Calculated properties

When Sc2BiO4Br (P4/mmm) is calculated with MACE-MPA-0 (machine-learned potential), the energy of formation is -2.55 eV per atom.
We ran PET-OMat-S (machine-learned potential) on NiPdGeSi (Pm) and found that its energy of formation is -0.42 eV per atom.
We ran PBE+D3(BJ) on SnPtTe4 (C2/m) and found that its energy of formation is -0.25 eV per atom.
We ran DFT (PBEsol) on trigonal YAl5N6 (P3m1) and found that its energy of formation is -1.41 eV per atom.